DFT results

## LaSb2(1 0 0) surface in No. 129, 13.6 Å slab
DFT-PBEsol results
density of states within about 0.2 eV of the Fermi energy: 0.477 states/eV per atom

## PtBi2Se in R-3m, (11-20) surface, 7.9 Å film
optB86b-vdW results
density of states within about 0.2 eV of the Fermi energy: 0.581 states/eV per atom

## Rh2Sn(1 1 0) surface in No. 62, 8.4 Å slab
DFT-PBEsol results
density of states within about 0.2 eV of the Fermi energy: 0.975 states/eV per atom

## TaNbC2(1 0 1) surface in No. 141, 11.9 Å slab
DFT (r2SCAN) results
density of states within about 0.2 eV of the Fermi energy: 0.299 states/eV per atom

## Sc2MnRh3(11-20) surface in No. 164, 8.8 Å slab
hybrid DFT (HSE06) results
density of states within about 0.2 eV of the Fermi energy: 0.384 states/eV per atom
spin polarization near the Fermi level: -11.02 %
maximum atom-resolved spin moment: 4.439 μ_B

## WRu3Si2(1 0 1) surface in No. 123, 11.0 Å slab
MS1 results
density of states within about 0.2 eV of the Fermi energy: 0.515 states/eV per atom

## NbZnGa(1 0 0) surface in No. 129, 5.5 Å slab
optB88-vdW results
remark: doubtful
density of states within about 0.2 eV of the Fermi energy: 0.626 states/eV per atom

## Fe2Co3Ni4 in No. 12
DFT (LDA) results
density of states within about 0.2 eV of the Fermi energy: 1.083 states/eV per atom
spin polarization near the Fermi level: -62.15 %
maximum atom-resolved spin moment: 2.571 μ_B

## K3WS4(0 0 1) surface in No. 217, 11.4 Å slab
WC results
remark: doubtful
density of states within about 0.2 eV of the Fermi energy: 0.728 states/eV per atom

## TiPt7 in I4/mmm, (100) surface, 9.7 Å film
SG4 results
density of states within about 0.2 eV of the Fermi energy: 0.889 states/eV per atom

## Zr6ZnSb2(10-10) surface in No. 189, 6.6 Å slab
DFT (r2SCAN) results
density of states within about 0.2 eV of the Fermi energy: 1.338 states/eV per atom

## MnFe2Co3(0 1 0) surface in No. 65, 6.0 Å slab
DFT-PBEsol results
density of states within about 0.2 eV of the Fermi energy: 1.124 states/eV per atom
spin polarization near the Fermi level: -21.84 %
maximum atom-resolved spin moment: 2.780 μ_B

## Mg5Sn2(1 1 0) surface in No. 72, 13.1 Å slab
hybrid DFT (HSE06) results
density of states within about 0.2 eV of the Fermi energy: 0.280 states/eV per atom

## La2Pd6In in P-3m1, (10-11) surface, 7.7 Å film
DFT-PBEsol results
density of states within about 0.2 eV of the Fermi energy: 0.395 states/eV per atom

## Sc3IrGa2Al3(10-10) surface in No. 189, 5.7 Å slab
DFT-PBEsol results
density of states within about 0.2 eV of the Fermi energy: 1.133 states/eV per atom

## Y2Ni2Ga(0 1 0) surface in No. 71, 13.2 Å slab
hybrid DFT (HSE06) results
density of states within about 0.2 eV of the Fermi energy: 0.546 states/eV per atom

## Sc4Ni5Zn(1 1 0) surface in No. 123, 6.6 Å slab
hybrid DFT (HSE06) results
density of states within about 0.2 eV of the Fermi energy: 0.503 states/eV per atom

## WTiSiGe3(1 0 0) surface in No. 5, 6.3 Å slab
hybrid DFT (HSE06) results
density of states within about 0.2 eV of the Fermi energy: 0.481 states/eV per atom

## TiCoNi2Al2, (010) film, about 12 Å thick (on the ordered crystal's own axes)
hybrid DFT (HSE06) results
density of states within about 0.2 eV of the Fermi energy: 0.285 states/eV per atom

## Ca2Pt2In(0 1 0) surface in No. 15, 11.3 Å slab
hybrid DFT (HSE06) results
density of states within about 0.2 eV of the Fermi energy: 0.369 states/eV per atom

## CaCuO2 in No. 63
DFT (r2SCAN) results
density of states within about 0.2 eV of the Fermi energy: 0.170 states/eV per atom

## Sr2Ni3 in P-3m1, (10-10) surface, 7.0 Å film
DFT-PBEsol results
density of states within about 0.2 eV of the Fermi energy: 1.121 states/eV per atom
spin polarization near the Fermi level: -40.55 %
maximum atom-resolved spin moment: 0.443 μ_B

## Ti2Nb5Mo in No. 139
SOGGA results
density of states within about 0.2 eV of the Fermi energy: 1.581 states/eV per atom

## Sc5GeS5, (100) slab, ~11 Å thick, indexed on the ordered crystal's axes, outermost Sc replaced by In
DFT (LDA) results
density of states within about 0.2 eV of the Fermi energy: 0.141 states/eV per atom